{"compound": "dimerized (100) surface of Si0.5Ge0.5 with (2×1) periodicity and one chlorine atom adsorbed on each dimer atom", "system": "surface Ge atom (bonded to 3 Si, and to C of the adsorbate; 2.0 Å below the adsorbate-free surface's top heavy atom) beside reacted GaMe3 (split into C2H6ClGa (with Cl from the slab, on Cl) and CH3 (on Ge)), coverage 0.82 × 10¹⁴ cm⁻²", "method": "PBEsol ΔSCF on r²SCAN+rVV10 geometries", "remark": "its lab check passed, but had no case like this; one random arrangement of the alloy; a 3p hole stands in for the 3d one; other products may be lower", "Ge 3d5/2 BE (vs. E_vac of the adsorbate-free surface, one-point calibration to experiment) [eV]": 35.02, "Ge 3d5/2 binding energy shift relative to the substrate peak [eV]": 0.05}